First-principles data

Compound	Symmetry	Method	Remark	Energy difference ΔE with respect to the wurtzite phase [meV/atom]
BN	P6$_3$/mmc	MS2	-	1860
InN	P$\bar{6}$m2	PET-OMAD-S (machine-learned potential)	-	503.3
CdS	P6$_3$/mmc	DFT-PBEsol	doubtful: it includes the strain energy of another functional's geometry	129.7
AlN	F$\bar{4}$3m	MACE-MPA-0 (machine-learned potential)	-	10.72
GaN	P$\bar{6}$m2	GFN1-xTB (tight binding)	-	589.6
zinc blende CdTe	-	PBE+D3(BJ)	doubtful: it includes the strain energy of another functional's geometry	-4.34
NaCl-type AlP	-	WC	doubtful: it includes the strain energy of another functional's geometry	219.7
MgO	Pm-3n	rigid-ion Morse (force field)	-	125.3
15R-ZnS	-	Stillinger-Weber (force field)	-	0.00